Task: estimate the HSE06 on r²SCAN geometries result for a Zn atom (bonded to 5 O; to 4 O without the defect; 2.81 Å from the defect) at an O vacancy holding two H (charge +2; as one H on metal and a hydroxyl; the missing O was bonded to 3 In and 1 Zn; nearest metals In at 2.0 Å, In at 2.3 Å, In at 2.4 Å, Zn at 2.4 Å and Zn at 3.0 Å) in amorphous InGaZnO4 (a-InGaZnO4) (remark: such values missed their lab check; a learned potential made the glass).
Answer: quadrupole coupling C_Q of ⁶⁷Zn 30.9 MHz

Q: What does HSE06 on r²SCAN geometries give for a Zn atom (bonded to 4 O at 1.91 to 2.03 Å) in amorphous In-Ga-Zn-O (In:Ga:Zn = 1:1:2) (non-defective cell, melt-quench realization 5) (remark: such values missed their lab check; a learned potential made the glass)?
A: The quadrupole coupling C_Q of ⁶⁷Zn is 18.3 MHz.

Task: estimate the LAK on r²SCAN geometries result for a Zn atom (bonded to 4 O; 2.53 Å from the defect) at interstitial H (charge +1; as a hydroxyl; nearest metals In at 2.5 Å, Zn at 2.5 Å, Zn at 2.5 Å, Zn at 2.7 Å and In at 2.8 Å) in amorphous In-Ga-Zn-O (In:Ga:Zn = 1:1:4) (remark: such values missed their lab check; a learned potential made the glass; includes a lasting rearrangement of the glass).
Answer: quadrupole coupling C_Q of ⁶⁷Zn -25.9 MHz

Task: estimate the r²SCAN result for a Zn atom (bonded to 4 O; 3.94 Å from the defect) at interstitial H (charge +1; as a hydroxyl; nearest metals Zn at 2.4 Å, Zn at 2.5 Å, Zn at 2.5 Å, Zn at 2.6 Å and Ga at 2.8 Å) in amorphous In-Ga-Zn oxide (In:Ga:Zn = 1:3:6) (remark: such values missed their lab check; a learned potential made the glass).
Answer: quadrupole coupling C_Q of ⁶⁷Zn 14.8 MHz and field-gradient asymmetry η 0.76

Q: What does HSE06 on r²SCAN geometries give for a Zn atom (bonded to 4 O; 3.73 Å from the defect) at interstitial H (charge +1; as a hydroxyl; nearest metals Zn at 2.4 Å, In at 2.6 Å, In at 2.6 Å, Ga at 2.9 Å and Ga at 3.0 Å) in amorphous In-Ga-Zn-O (In:Ga:Zn = 1:2:1) (remark: such values missed their lab check; a learned potential made the glass)?
A: The quadrupole coupling C_Q of ⁶⁷Zn is -17.3 MHz.

Q: What does HSE06 on r²SCAN geometries give for a Zn atom (bonded to 4 O at 1.91 to 2.16 Å) in a-InZnO (In:Zn = 1:2) (non-defective cell, melt-quench realization 1) (remark: such values missed their lab check; a learned potential made the glass)?
A: The quadrupole coupling C_Q of ⁶⁷Zn is -17.5 MHz.

Q: What does LAK on r²SCAN geometries give for a Zn atom (bonded to 4 O; to 5 O without the defect; 2.74 Å from the defect) at interstitial H (charge -1; as H on metal; nearest metals Zn at 1.7 Å, Zn at 1.8 Å, In at 2.7 Å, Zn at 2.7 Å and Zn at 2.9 Å) in a-InZnO (In:Zn = 1:3) (remark: such values missed their lab check; a learned potential made the glass; usually not the lowest form at this charge; the sign means little, as η is near 1)?
A: The quadrupole coupling C_Q of ⁶⁷Zn is 26.8 MHz.

Q: What does r²SCAN with semicore states give for a Zn atom (bonded to 5 O at 1.98 to 2.21 Å) in amorphous In-Ga-Zn-O (In:Ga:Zn = 2:1:3) (non-defective cell, melt-quench realization 2) (remark: such values missed their lab check; a learned potential made the glass)?
A: The quadrupole coupling C_Q of ⁶⁷Zn is 14.3 MHz.

Task: estimate the r²SCAN result for a Zn atom (bonded to 4 O; 2.37 Å from the defect) at an O vacancy holding one H (charge -1; as H on metal; the missing O was bonded to 2 In and 1 Ga; nearest metals In at 1.4 Å, In at 1.8 Å, Ga at 2.3 Å, Zn at 3.4 Å and Zn at 3.4 Å) in amorphous In-Ga-Zn oxide (In:Ga:Zn = 1:3:2) (remark: such values missed their lab check; a learned potential made the glass; metals trap two of the electrons, and in HSE06 such forms are almost never as stable as charge +1).
Answer: quadrupole coupling C_Q of ⁶⁷Zn 26.5 MHz and field-gradient asymmetry η 0.55

Task: estimate the r²SCAN result for a Zn atom (bonded to 4 O; 3.36 Å from the defect) at an O vacancy holding one H (charge +1; as H on metal; the missing O was bonded to 3 In; nearest metals In at 2.1 Å, In at 2.2 Å, In at 2.6 Å, Zn at 3.3 Å and Zn at 3.5 Å) in amorphous In-Ga-Zn-O (In:Ga:Zn = 3:1:2) (remark: such values missed their lab check; a learned potential made the glass).
Answer: quadrupole coupling C_Q of ⁶⁷Zn 24.9 MHz and field-gradient asymmetry η 0.75

Task: estimate the HSE06 on r²SCAN geometries result for a Zn atom (bonded to 4 O at 1.89 to 2.05 Å) in amorphous In-Ga-Zn-O (In:Ga:Zn = 2:1:1) (non-defective cell, melt-quench realization 3) (remark: such values missed their lab check; a learned potential made the glass).
Answer: quadrupole coupling C_Q of ⁶⁷Zn -12.0 MHz

Q: What does LAK on r²SCAN geometries give for a Zn atom (bonded to 4 O at 1.92 to 2.00 Å) in a-GaZnO (Ga:Zn = 1:2) (non-defective cell, melt-quench realization 2) (remark: such values missed their lab check; a learned potential made the glass)?
A: The quadrupole coupling C_Q of ⁶⁷Zn is 17.1 MHz.

Task: estimate the HSE06 on r²SCAN geometries result for a Zn atom (bonded to 4 O at 1.96 to 1.99 Å) in amorphous In-Ga-Zn oxide (In:Ga:Zn = 2:3:1) (defect-free, quenched sample 2) (remark: such values missed their lab check; a learned potential made the glass).
Answer: quadrupole coupling C_Q of ⁶⁷Zn -20.2 MHz

Q: What does HSE06 on r²SCAN geometries give for a Zn atom (bonded to 4 O at 1.92 to 2.14 Å) in amorphous In-Ga-Zn-O (In:Ga:Zn = 4:1:1) (non-defective cell, melt-quench realization 2) (remark: such values missed their lab check; a learned potential made the glass; the sign means little, as η is near 1)?
A: The quadrupole coupling C_Q of ⁶⁷Zn is 34.5 MHz.

Task: estimate the r²SCAN result for a Zn atom (bonded to 4 O; 3.13 Å from the defect) at an O vacancy holding one H (charge +1; as H on metal; the missing O was bonded to 4 In; nearest metals In at 2.1 Å, In at 2.2 Å, In at 2.8 Å, Zn at 3.2 Å and In at 3.2 Å) in a-InZnO (In:Zn = 1:1) (remark: such values missed their lab check; a learned potential made the glass; includes a lasting rearrangement of the glass).
Answer: quadrupole coupling C_Q of ⁶⁷Zn 20.2 MHz and field-gradient asymmetry η 0.60

Q: What does HSE06 on r²SCAN geometries give for a Zn atom (bonded to 4 O at 1.95 to 2.06 Å) in amorphous In-Ga-Zn oxide (In:Ga:Zn = 5:1:6) (defect-free, quenched sample 3) (remark: such values missed their lab check; a learned potential made the glass)?
A: The quadrupole coupling C_Q of ⁶⁷Zn is -19.9 MHz.